Simulation summary

formula, symmetry, theory, mean atomic volume [Å3/atom]
Fe7Ge3, "C2/m, monoclinic", DFT-r2SCAN, 12.6